Simulation summary

formula, space group, case, theory, remark, electron affinity (EA) [eV], experimental value
YScN2, -, "(100) film, about 8 Å thick ({110} on the underlying cubic axes), with Ga for the outermost Y", DFT-PBEsol, -, 4.4, -
In₆P₃Sb₂As(010) surface, "Cm, monoclinic", 6.5 Å slab, PW91, -, 4.4, -
o-HfO₂(100) surface, "Pca2₁, orthorhombic", 5.3 Å slab, DFT (LDA), -, 3.6, HfO2 (phase not stated): electron affinity 2.5 eV
ordered Ge₀.₅Si₀.₅O₂(010) surface, "Cmmm, orthorhombic", 15.3 Å slab, DFT (LDA), -, 5.7, -
GaTaO₄(110) surface, "I4₁/amd, tetragonal", 6.8 Å slab, r2SCAN+D3(BJ)+SOC, -, 4.2, -
CdPTe3, R-3, "sheet, 2 layers", HSE06@PBE, -, 4.2, -
ordered Sn₀.₅Ge₀.₅Se₀.₅Te₀.₅, "Pm, monoclinic", "nanosheet, 2L", DFT (LDA), doubtful, 4.6, -
Sn2S3Se, C2/m, "sheet, 1 layer", r2SCAN+D3(BJ), doubtful, 5.3, -